First-principles data

Within ωB97X-D3(BJ), the TS for the homogeneous vapor-phase exchange of ligands that converts AlH2Cl and SiH4 into AlH3 and SiH3Cl (singlet pathway) is found to have a length of the breaking Al–Cl bond of 2.26 angstrom, a Mayer bond order (MBO) of the Al–Cl bond being broken of 0.66, a length of the breaking Si–H bond of 1.71 angstrom, a Mayer bond order (MBO) of the Si–H bond being broken of 0.46, an interatomic distance R(Al-H) of the incipient bond of 1.67 angstrom and a Mayer bond order between the bond-forming Al and H atoms of 0.46.
the product complex (PC) for the ligand exchange GeCl3CH3(g) + Al(CH3)3(g) → GeCl2(CH3)2(g) + Al(CH3)2Cl(g) (spin singlet) was studied in ωB97X-D3(BJ), where its d(Al–Cl) for the bond formed by the reaction equals 2.16 angstrom and its Mayer bond order of the Al–Cl bond formed in the reaction equals 0.96.
the pre-reactive complex for gas-phase ligand exchange between MoH(O)2Cl and AlH3 to form MoH2(O)2 and AlH2Cl (spin singlet) was studied in ωB97X-D3(BJ), where its d(Al–Cl) for the bond formed by the reaction equals 3.89 angstrom and its Mayer bond order of the Al–Cl bond formed in the reaction equals 0.00.
Within ωB97X-D3(BJ), the product complex (PC) for the ligand exchange CoCl2(g) + AlH(CH3)2(g) → CoHCl(g) + Al(CH3)2Cl(g) (on the quartet potential energy surface) is found to have a d(Al–Cl) for the bond formed by the reaction of 2.31 angstrom and a Mayer bond order of the Al–Cl bond formed in the reaction of 0.60.
Within ωB97X-D3(BJ), the product complex (PC) for the ligand exchange PtCl2(CO)2(g) + Al(C2H5)3(g) → Pt(C2H5)Cl(CO)2(g) + Al(C2H5)2Cl(g) (spin singlet) is found to have a d(Al–Cl) for the bond formed by the reaction of 2.19 angstrom and a Mayer bond order of the Al–Cl bond formed in the reaction of 0.88.
the reactant complex of the gas-phase ligand exchange WO2Cl2 + Al(N(CH3)2)3 → WO2(N(CH3)2)Cl + Al(N(CH3)2)2Cl (spin singlet) was studied in ωB97X-D3(BJ), where its d(Al–Cl) for the bond formed by the reaction equals 4.64 angstrom and its Mayer bond order of the Al–Cl bond formed in the reaction equals 0.00.
an intermediate of the gas-phase ligand exchange VOCl3 + AlI3 → VOCl2I + AlClI2 (singlet, with both the old and the new bonds) was studied in ωB97X-D3(BJ), where its d(Al–Cl) for the bond formed by the reaction equals 2.23 angstrom and its Mayer bond order of the Al–Cl bond formed in the reaction equals 0.75.
Within ωB97X-D3(BJ), the product complex (PC) for the ligand exchange Ru(CH3)Cl3(g) + Al(CH3)3(g) → Ru(CH3)2Cl2(g) + Al(CH3)2Cl(g) (spin singlet) is found to have a d(Al–Cl) for the bond formed by the reaction of 2.23 angstrom and a Mayer bond order of the Al–Cl bond formed in the reaction of 0.69.
Within ωB97X-D3(BJ), the pre-reactive complex for gas-phase ligand exchange between TaHCl4 and AlH3 to form TaH2Cl3 and AlH2Cl (spin singlet) is found to have a d(Al–Cl) for the bond formed by the reaction of 3.33 angstrom and a Mayer bond order of the Al–Cl bond formed in the reaction of 0.00.
Within ωB97X-D3(BJ), an intermediate minimum on the potential energy surface for the gas-phase ligand exchange VCl4 + AlH(CH3)2 → VHCl3 + Al(CH3)2Cl (doublet, before the old bond breaks but after the new one forms) is found to have a d(Al–Cl) for the bond formed by the reaction of 2.22 angstrom and a Mayer bond order of the Al–Cl bond formed in the reaction of 0.71.